Computed values

Task: estimate the DD-PBE0 on HSE06 geometries result for the Be$_\text{Ga}$-Fe$_\text{Ga}$ associate in alpha-GaN (charge -1, spin 5/2, about C1 symmetry, nucleus: Ga with 4 N at 1.93 to 1.97 Å, 3.12 Å from the atom with the most spin, mean of 2 alike) (remark: the isotropic part lacks core polarization).
Answer: isotropic ⁶⁹Ga hyperfine coupling a 10.1 MHz and axial ⁶⁹Ga hyperfine coupling b (A∥ = a + 2b) 1.15 MHz

Q: What does PBEsol on HSE06 geometries give for the point defect W$_\text{Ga}$ in monoclinic Ga$_2$O$_3$ (charge +1, spin 1, on the Ga site with 6 O at a mean 2.00 Å, about C1 symmetry, nucleus: Ga with 4 O at 1.82 to 1.86 Å, 3.41 Å from the atom with the most spin) (remark: the isotropic part lacks core polarization)?
A: The isotropic ⁶⁹Ga hyperfine coupling a is 69.2 MHz and the axial ⁶⁹Ga hyperfine coupling b (A∥ = a + 2b) is 1.79 MHz.

Q: What does r²SCAN on HSE06 geometries give for interstitial Ti in zinc-blende GaAs (space group F-43m) (charge +2, spin 1, about C3v symmetry, nucleus: Ga with 4 As at 2.36 to 2.53 Å and 1 Ti at 2.71 Å, 2.71 Å from the atom with the most spin) (remark: the isotropic part lacks core polarization; in a test radical the isotropic part was over 25% off the all-electron value)?
A: The isotropic ⁶⁹Ga hyperfine coupling a is -12.9 MHz and the axial ⁶⁹Ga hyperfine coupling b (A∥ = a + 2b) is -0.03 MHz.

Q: What does r²SCAN on HSE06 geometries give for Tc on the Ga site in monoclinic indium gallium zinc oxide (InGaZnO₄) (space group P2/m) (Ga and Zn ordered in rows, charge 0, spin 2, about Cs symmetry, nucleus: Ga with 5 O at 1.91 to 2.02 Å, 3.15 Å from the atom with the most spin) (remark: the isotropic part lacks core polarization; in a test radical the isotropic part was over 25% off the all-electron value)?
A: The isotropic ⁶⁹Ga hyperfine coupling a is 29.3 MHz and the axial ⁶⁹Ga hyperfine coupling b (A∥ = a + 2b) is 0.93 MHz.

Task: estimate the r²SCAN on HSE06 geometries result for the point defect Hf$_\text{Ga}$ in zinc-blende GaP (charge -1, spin 1, about C3v symmetry, nucleus: Ga with 4 P at 2.34 to 2.37 Å, 3.91 Å from the atom with the most spin, mean of 3 alike) (remark: the isotropic part lacks core polarization; in a test radical the isotropic part was over 25% off the all-electron value).
Answer: isotropic ⁶⁹Ga hyperfine coupling a 135 MHz and axial ⁶⁹Ga hyperfine coupling b (A∥ = a + 2b) 1.57 MHz

Q: What does DD-PBE0 on HSE06 geometries give for the Ga$_\text{Zr}$-La$_\text{Zr}$ associate in monoclinic ZrO$_2$ (charge -1, spin 1/2, about C1 symmetry, nucleus: Ga with 5 O at 1.91 to 2.05 Å, part of the defect, 2.89 Å from the atom with the most spin) (remark: this charge is never the stable one; the isotropic part lacks core polarization)?
A: The isotropic ⁶⁹Ga hyperfine coupling a is -38.1 MHz and the axial ⁶⁹Ga hyperfine coupling b (A∥ = a + 2b) is 0.46 MHz.